First-principles data

[ωB97M-V//ωB97X-D3(BJ)] gaseous Co(C2H5)Cl2I (remark: spin-contaminated; a ground state's spin is unsure): energy of the quartet relative to the doublet = 3.0 kJ/mol
[r2SCAN-D4//ωB97X-D3(BJ)] gaseous Rh(CH3CH(CH3)O)F5 (remark: spin-contaminated; a ground state's spin is unsure; a species has a lower, rearranged form): energy of the quartet relative to the doublet = -18.3 kJ/mol